Crystal, System, Theory, Remark, ΔPE at 425.1 fs [eV]
"bare Si(100), with buckled dimers (p(2×2))", "one impact of a neutral 25 eV Ar atom, incident along the normal, aimed at a point 0.1 Å from the highest Si atom, on a line that passes 0.10 Å from Si at the top and 1.82 Å from Si 1.4 Å below the top, slab at 0 K, depths below the host's highest atom, negative above it", r2SCAN molecular dynamics, "one trajectory, not a mean", 10.96